Formula & Space group & Case & Functional & Result \\
\hline
BN & F-43m & Cu on B's site, charge -1, spin 1/2, about Cs symmetry & HSE06 hybrid DFT & combined contribution of all boron atoms to the net spin magnetisation 0.01 electrons; combined contribution of all copper atoms to the net spin magnetisation 0.62 electrons; combined contribution of all nitrogen atoms to the net spin magnetisation 0.37 electrons \\
sinoite (Si$_2$N$_2$O) & - & C replacing N paired with B replacing Si, charge state -1, total spin 1/2, approximate point group C1 & PBEsol on HSE06 geometries & combined contribution of all boron atoms to the net spin magnetisation 0.00 electrons; combined contribution of all carbon atoms to the net spin magnetisation 0.74 electrons; combined contribution of all nitrogen atoms to the net spin magnetisation 0.10 electrons; combined contribution of all oxygen atoms to the net spin magnetisation 0.08 electrons; combined contribution of all silicon atoms to the net spin magnetisation 0.07 electrons \\